Computed values

According to PBEsol, InGa<sub>2</sub>B<sub>2</sub>As<sub>5</sub> (R3m) (1.5 GPa) has a volume per atom of 20 Å³/atom.